Simulation summary

SnC3O8 in C2, Al substituting for C (site 2 of 2), 1 in 6 by vdW-DF2 => theoretical maximum gap around the Fermi energy 2.455 eV, theoretical electronic gap between occupied and empty levels 0.000 eV
CoPd in P4/mmm, no. 123 by SevenNet-l3i5 (machine-learned potential) => mixing enthalpy (reference states: Pd and Co, both in space group Fm-3m) 51.47 meV per atom
strontium magnesium tetrafluoride in Cmc2_1, no. 36, (010) face, 14.7 Å thick film by PBE0@PBE => theoretical E_g^dir 9.203 eV
ScAlN2 in P3m1, no. 156, neutral scandium-site vacancy, 36 atoms/cell by DFT (LDA) => total spin moment m_s of the cell 3 μB, maximum spin magnetic moment on a single atom 0.572 μB
alpha-yttrium, (10-10) face, 12.5 Å thick film by r2SCAN+rVV10 => work function 3.46 eV [measured: Y (hcp, P63/mmc): work function = 3.1 eV (polycrystal)]
Hf3ZrC2N2 in Pmm2, no. 25, neutral hafnium-site vacancy (site 2 of 3), 32 atoms/cell by DFT-PBEsol => electronic density of states near the Fermi level (within about 0.4 eV) 0.167 states/eV per atom
HfSn2Te3Se3, two-dimensional crystal by DFT (LDA) (remark: doubtful) => work function 5.61 eV
3R-MoS2 in R3m, sheet, 4 layers by PET-OMAD-S+D3(BJ) (machine-learned potential) => energy of cleavage 0.93 J/m²
pyrite-type palladium diantimonide, (001) face, 12.9 Å thick film by DFT-PBEsol => mean distance to the closest neighbouring atom 2.621 Å, film thickness measured between the outermost atomic centers 10.90 Å, closest atom–atom distance 2.598 Å
MgZnO2 in P3m1, no. 156, (11-20) face, 8.2 Å thick film by PET-OMat-S (machine-learned potential) => E_surf 1.13 J/m²
GeSi2N4 in R3m, no. 160, carbon at the nitrogen position (site 3 of 4), substituted fraction x = 1/16 by DFT (r2SCAN) => lattice constant a 5.578 Å, c-axis length 13.86 Å, average distance from the dopant site to its 4 nearest neighbors 1.951 Å, relative variation of the volume per atom 1.142 %
magnesium germanium diphosphide in Pna2_1, no. 33, (010) face, 12.2 Å thick film by DFT-PBE => E_surf 0.58 J/m²
AgCu7O4 in P2/m, no. 10, nitrogen at the oxygen position (4-fold site), substituted fraction x = 1/8 by MACE-MPA-0 (machine-learned potential) => substitution energy E_sub 2.71 eV
Sn2SSe3 in Pm, sheet, 1 layer by rev-vdW-DF2 => enthalpy of formation -0.23 eV atom⁻¹
Al2Ni in C2/c, no. 15 by DFT-PBE => mean interatomic distance between aluminum and its 12 nearest neighbouring atoms 2.679 Å, mean interatomic distance between nickel and its 12 nearest neighbouring atoms 2.673 Å
CdZn2S2Se in P3m1, no. 156, (11-20) face, 5.9 Å thick film by DFT-PBEsol => EA 3.86 eV